formula	space group	case	functional	remark	electron affinity (EA) [eV]
(001)-oriented monoclinic KNaZnO2 surface	C2/c	8.9 Å film	r²SCAN	-	1.6
(001)-oriented monoclinic InAlTe3 surface	P21/c	11.1 Å film	r²SCAN	-	4.2
RbI3	Pnma	(001) surface, 14.7 Å film	HSE06	-	3.8
CaO2	Immm	(001) surface, 6.8 Å film	PBEsol	-	2.1
(110)-oriented monoclinic Mg2Si3O8 surface	C2/m	14.2 Å film	r²SCAN	-	2.6
(010)-oriented orthorhombic KNa2P surface	Pmmn	12.8 Å film	HSE12	-	1.9
(101)-oriented tetragonal La2Sc4Ge3O2 surface	I4/mmm	8.4 Å film	r²SCAN	-	2.6
Ga4NP3	P3m1	(11-20) surface, 9.2 Å film	WC	-	4.3
(010)-oriented monoclinic KAuCdS2 surface	P2/c	10.7 Å film	SCAN+rVV10	-	2.7
PbAt2	P63mc	sheet, 1 layer	HSE06	-	3.7
(110)-oriented orthorhombic Ag2HgGeS2Te2 surface	Fmm2	15.0 Å film	HSE12	doubtful: this k-mesh is coarse for a metal	4.1
(001)-oriented monoclinic MgGaAs surface	C2	22.5 Å film	WC	-	3.1
In2SSe2	-	As-for-Se substitution (AsSe) (site 1 of 2) in a sheet, 1 in 8	HISS	doubtful	4.8
orthorhombic dimagnesium tricarbide (Mg2C3)	Pnnm	(001) surface plane, 9.3 Å film	SCAN	-	2.5
thallous fluoride (TlF)	-	slab model of the (010) surface, about 9 Å thick, with In for the outermost Tl	HSE06	-	2.9
monoclinic Hf3S2Se3Te	Cm	free-standing 2D crystal, 1 layer	LDA	doubtful	5.1